{"compound": "bare Ru(0001)", "system": "C atom (in C6H5CoO; bonded to H, 2 C and Co; one of 5 alike) of reacted CoCp(CO)2 (split into C6H5CoO (on Ru) and CO (on Ru)), coverage 0.99 per nm²", "method": "r²SCAN on r²SCAN+rVV10 geometries", "remark": "other products may be lower", "atoms-in-molecules (AIM) charge on C in the ground state [e]": -0.15, "Bader charge of C with the core hole (hole charge included) [e]": -1.25, "change in adsorbate Bader electron population from the ground state to the core-hole state (overestimates electron transfer)": 0.78, "highest minus lowest initial-state C 1s core-level shift (CLS) among like atoms [eV]": 0.12}
{"compound": "hydroxylated α-quartz SiO2(0001) (9.7 geminal OH/nm²)", "system": "C atom (bonded to 3 H and Ga; one of 3 alike) of intact adsorbed GaMe3, adsorbate coverage of 0.70 per nm²", "method": "r²SCAN on r²SCAN+rVV10 geometries", "atoms-in-molecules (AIM) charge on C in the ground state [e]": -0.39, "Bader charge of C with the core hole (hole charge included) [e]": -1.21, "change in adsorbate Bader electron population from the ground state to the core-hole state (overestimates electron transfer)": 0.07, "highest minus lowest initial-state C 1s core-level shift (CLS) among like atoms [eV]": 0.33}
{"compound": "clean W(110)", "system": "C atom (in C4H10Ga; bonded to 2 H, C and Ga) of reacted GaEt3 (split into C4H10Ga (on W) and C2H5 (on W)), adsorbate coverage of 0.88 per nm²", "method": "r²SCAN on r²SCAN+rVV10 geometries", "remark": "other products may be lower", "atoms-in-molecules (AIM) charge on C in the ground state [e]": -0.30, "Bader charge of C with the core hole (hole charge included) [e]": -1.15, "change in adsorbate Bader electron population from the ground state to the core-hole state (overestimates electron transfer)": 0.69}
{"compound": "pristine (001) facet of C54-type TiSi2", "system": "C atom (in C8H21N2Si; bonded to 3 H and C; one of 6 alike) of reacted SiH2(NHtBu)2 (split into C8H21N2Si (on Si and Ti) and H (on Si)), adsorbate coverage of 0.64 per nm²", "method": "r²SCAN on r²SCAN+rVV10 geometries", "remark": "the thin slab distorts; the surface is metastable, as it has a lower form; other products may be lower", "atoms-in-molecules (AIM) charge on C in the ground state [e]": 0.03, "highest minus lowest initial-state C 1s core-level shift (CLS) among like atoms [eV]": 0.23}
{"compound": "gaseous (dimethylamino)trimethylsilane (SiMe3(NMe2))", "system": "C atom (bonded to 3 H and Si; one of 3 alike), free molecule", "method": "r²SCAN on r²SCAN+rVV10 geometries", "atoms-in-molecules (AIM) charge on C in the ground state [e]": -0.65, "Bader charge of C with the core hole (hole charge included) [e]": -1.35, "highest minus lowest initial-state C 1s core-level shift (CLS) among like atoms [eV]": 0.08}
{"compound": "clean Ta(110)", "system": "C atom (in C2H3O; bonded to 3 H and C) of reacted acetic acid (split into C2H3O (on Ta) and OH (on Ta)), adsorbate coverage of 0.81 per nm²", "method": "r²SCAN on r²SCAN+rVV10 geometries", "remark": "other products may be lower", "atoms-in-molecules (AIM) charge on C in the ground state [e]": 0.04, "Bader charge of C with the core hole (hole charge included) [e]": -1.12, "change in adsorbate Bader electron population from the ground state to the core-hole state (overestimates electron transfer)": 0.55}
{"compound": "clean NiSi(010) (Pnma setting, b the shortest axis)", "system": "C atom (bonded to 3 F and C) of intact adsorbed CF3COOH, adsorbate coverage of 0.89 per nm²", "method": "r²SCAN on r²SCAN+rVV10 geometries", "remark": "the thin slab distorts; the surface is metastable, as it has a lower form; at best metastable, as a reacted form is lower", "atoms-in-molecules (AIM) charge on C in the ground state [e]": 1.84, "Bader charge of C with the core hole (hole charge included) [e]": 0.86, "change in adsorbate Bader electron population from the ground state to the core-hole state (overestimates electron transfer)": 0.42}
{"compound": "bare α-Al2O3 (0001) substrate", "system": "C atom (bonded to 2 H, C and Ga, and to Al of the surface) of intact adsorbed GaEt3, adsorbate coverage of 0.73 per nm²", "method": "r²SCAN on r²SCAN+rVV10 geometries", "remark": "at best metastable, as a reacted form is lower", "atoms-in-molecules (AIM) charge on C in the ground state [e]": -0.67, "Bader charge of C with the core hole (hole charge included) [e]": -1.32, "change in adsorbate Bader electron population from the ground state to the core-hole state (overestimates electron transfer)": 0.16}